[r2SCAN] TaHfCN [R3m]: resistivity times mean free path, ρλ (in the basal plane) = 7.696 10⁻¹⁶ Ω m², resistivity times mean free path, ρλ (along c) = 14.44 10⁻¹⁶ Ω m²
[r2SCAN] Ba2AlAu [P3m1], on the lattice of Ba2MgAu: resistivity times mean free path, ρλ (in the basal plane) = 26.00 10⁻¹⁶ Ω m², resistivity times mean free path, ρλ (along c) = 28.77 10⁻¹⁶ Ω m²
[r2SCAN] tetragonal HfTiZnCu [P4mm, #99], cell parameters taken from HfTiAuCu: resistivity times mean free path, ρλ (in the basal plane) = 14.00 10⁻¹⁶ Ω m², resistivity times mean free path, ρλ (along c) = 65.72 10⁻¹⁶ Ω m²
[r2SCAN] tetragonal MgRhCu2 [I-4m2, #119]: resistivity times mean free path, ρλ (in the basal plane) = 11.46 10⁻¹⁶ Ω m², resistivity times mean free path, ρλ (along c) = 9.376 10⁻¹⁶ Ω m²
[SOGGA] tetragonal Si2Al [P4/mmm, #123]: resistivity times mean free path, ρλ (in the basal plane) = 5.505 10⁻¹⁶ Ω m², resistivity times mean free path, ρλ (along c) = 5.498 10⁻¹⁶ Ω m²
[r2SCAN] tetragonal ScPt2Zn [P4/mmm, #123]: resistivity times mean free path, ρλ (in the basal plane) = 10.37 10⁻¹⁶ Ω m²
[PBEsol] tetragonal SrCoGa [P4/nmm, #129]: resistivity times mean free path, ρλ (in the basal plane) = 55.94 10⁻¹⁶ Ω m², resistivity times mean free path, ρλ (along c) = 32.36 10⁻¹⁶ Ω m², Poisson's ratio (Hill average) = 0.203, longitudinal speed of sound in a polycrystal = 3.556 km/s, transverse speed of sound in a polycrystal = 2.171 km/s, elastic Debye temperature = 254.6 K
[PBEsol] rock salt titanium nitride, biaxially strained by +2.4% in the (111) plane: resistivity times mean free path, ρλ (in the basal plane) = 6.237 10⁻¹⁶ Ω m², resistivity times mean free path, ρλ (along c) = 5.792 10⁻¹⁶ Ω m², energy relative to the unstrained cell = 18.74 meV/atom, mean in-plane stress, positive in tension = 13.12 GPa
[PBEsol] cubic palladium (Pd) [Fm-3m, #225], biaxially strained by -1.5% in the (111) plane: resistivity times mean free path, ρλ (in the basal plane) = 3.690 10⁻¹⁶ Ω m², resistivity times mean free path, ρλ (along c) = 4.765 10⁻¹⁶ Ω m², energy relative to the unstrained cell = 6.290 meV/atom, mean in-plane stress, positive in tension = -4.985 GPa
[SOGGA11] tetragonal V2AgCu [P4mm, #99]: resistivity times mean free path, ρλ (in the basal plane) = 7.112 10⁻¹⁶ Ω m², resistivity times mean free path, ρλ (along c) = 12.25 10⁻¹⁶ Ω m²
[r2SCAN] rhombohedral ScTiN2 [R-3m, #166]: resistivity times mean free path, ρλ (in the basal plane) = 9.671 10⁻¹⁶ Ω m², resistivity times mean free path, ρλ (along c) = 9.867 10⁻¹⁶ Ω m²
[PBEsol] tetragonal HfTaAl2 [P4/mmm, #123]: resistivity times mean free path, ρλ (in the basal plane) = 9.166 10⁻¹⁶ Ω m², resistivity times mean free path, ρλ (along c) = 9.033 10⁻¹⁶ Ω m², Poisson's ratio (Hill average) = 0.285
[PBEsol] Au2AgGa [R-3m]: resistivity times mean free path, ρλ (in the basal plane) = 8.800 10⁻¹⁶ Ω m², resistivity times mean free path, ρλ (along c) = 10.83 10⁻¹⁶ Ω m²
[PBEsol] Ta2SiP3 [P-4m2]: resistivity times mean free path, ρλ (in the basal plane) = 17.34 10⁻¹⁶ Ω m², resistivity times mean free path, ρλ (along c) = 43.44 10⁻¹⁶ Ω m², Poisson's ratio (Hill average) = 0.273, longitudinal speed of sound in a polycrystal = 5.902 km/s, transverse speed of sound in a polycrystal = 3.297 km/s, elastic Debye temperature = 446.3 K
[r2SCAN] tetragonal Rh2Cu [I4/mmm, #139], cell parameters taken from Au2Cu: resistivity times mean free path, ρλ (in the basal plane) = 6.102 10⁻¹⁶ Ω m², resistivity times mean free path, ρλ (along c) = 9.487 10⁻¹⁶ Ω m²
[PBEsol] tetragonal CaNiRuGe2 [I-4m2, #119]: resistivity times mean free path, ρλ (in the basal plane) = 18.95 10⁻¹⁶ Ω m², resistivity times mean free path, ρλ (along c) = 14.03 10⁻¹⁶ Ω m², Poisson's ratio (Hill average) = 0.266, longitudinal speed of sound in a polycrystal = 5.318 km/s, transverse speed of sound in a polycrystal = 3.005 km/s, elastic Debye temperature = 388.5 K